r2SCAN predicts that the (111) surface of Cs2O (space group Fm-3m) has an ionization potential of 1.49 eV.
diffusion Monte Carlo on cohesion (with LDA's fixed nodes, against r2SCAN) predicts that Y₂Zr₄O₁₁ (space group C2/m) has a DMC correction to the cohesive energy of 0.13 eV atom⁻¹.
r2SCAN gives Zr₂TaSe (space group P4/nmm) a ρ_calc of 8.58 g/cm^3, an energy relative to competing phases of 97 meV/atom, an energy of cohesion of 6.16 eV atom⁻¹ and a total DOS at the Fermi energy of 0.69 per eV per atom.
r2SCAN predicts that Sr₃PtN₂S₂ (space group P4/mmm) has a ρ_calc of 5.21 g/cm^3, an energy relative to competing phases of 226 meV/atom and an energy of cohesion of 4.64 eV atom⁻¹.
r2SCAN predicts that ScCr₂Co (space group P4/nmm) has a ρ_calc of 5.93 g/cm^3, an energy relative to competing phases of 106 meV/atom, an energy of cohesion of 3.97 eV atom⁻¹ and a total DOS at the Fermi energy of 0.42 per eV per atom.
r2SCAN+rVV10 predicts that AlSnAsO₄ (space group Pnma) has a net magnetization of 0.00 μB/atom.
r2SCAN+U+rVV10 gives BiNi₃O₆ (space group R3̄) a formation energy per atom of -1.05 eV atom⁻¹.
r2SCAN predicts that B3 beryllium sulphide has a ρ_calc of 2.36 g/cm^3, an energy relative to competing phases of -1222 meV/atom and an energy of cohesion of 4.60 eV atom⁻¹. When it is measured, the density is 2.36 g/cm³ (cubic, 298 K) and the cohesive energy is 199.7 kcal/mol.